At the r²SCAN level, the (110) surface of CaSc4Ga5 in P4/mmm (7.1 Å film) shows a surface energy of 1.1 J/m².